{"formula": "(-111)-oriented monoclinic HfO2 after surface hydroxylation (2.3 × 10¹⁴ terminal and 2.3 × 10¹⁴ bridging OH groups/cm²)", "case": "O atom (in C5CrO5; bonded to C; O-C 1.14 Å; one of 2 alike) of the adsorbed product of the step Cr(CO)6 → Cr(CO)5* + CO, coverage 0.76 × 10¹⁴ cm⁻²", "xc": "PBEsol ΔSCF on r2SCAN+rVV10 geometries", "remark": "its lab check passed, but had no case like this; the product may have lower forms; less sure, as electrons probably drifted into a level that the hole pulls down", "O 1s core-level binding energy (CLBE, from the surface's pre-adsorption vacuum level, aligned to one measured peak) [eV]": 538.78, "O 1s CLS relative to the substrate component [eV]": 3.43}
{"formula": "SiO2(101) (α-cristobalite, single SiOH: 4.9 nm⁻²)", "case": "O atom (in H5O3Si2; bonded to H and O; accepting an H bond from O, donating an H bond to O) of the adsorbed product of the step O-SiH2(SiH3)* + O3 → O-SiH(SiH3)(OOOH)* (earlier: Si3H8 binds at O-H and loses SiH3 as SiH4), coverage 0.61 × 10¹⁴ cm⁻²", "xc": "PBEsol ΔSCF on r2SCAN+rVV10 geometries", "remark": "its lab check passed, but had no case like this; the product may have lower forms; less sure, as electrons probably drifted into a level that the hole pulls down", "O 1s core-level binding energy (CLBE, from the surface's pre-adsorption vacuum level, aligned to one measured peak) [eV]": 539.33, "O 1s CLS relative to the substrate component [eV]": 1.39}
{"formula": "amorphous Al2O3 with 7.2 OH per nm²", "case": "surface O atom (bonded to H and Al, and to Ta of the adsorbate; donating an H bond to O; 0.6 Å below the adsorbate-free surface's top heavy atom) beside intact adsorbed Ta(NMe2)5, coverage 0.45 per nm²", "xc": "r2SCAN ΔSCF on r2SCAN+rVV10 geometries", "remark": "its lab check passed, but had no case like this; one small patch, and a learned potential made the glass; the surface is metastable, as it has a lower form; partly dissociated, with a bond stretched by over 18%; at best metastable, as a reacted form is lower; a bond of the surface opens", "O 1s core-level binding energy (CLBE, from the surface's pre-adsorption vacuum level, aligned to one measured peak) [eV]": 536.54, "O 1s CLS relative to the substrate component [eV]": 0.51, "O 1s CLS in the initial-state approximation, relative to the substrate peak [eV]": 0.46, "final-state (screening) contribution to the O 1s binding energy shift from the substrate line [eV]": 0.05}